First-principles data

Q: What does r²SCAN+rVV10 give for HgRb6S4 (P63mc) (remark: without LO-TO splitting)?
A: The highest phonon wavenumber at q = 0 (without LO–TO splitting) is 250 cm⁻¹.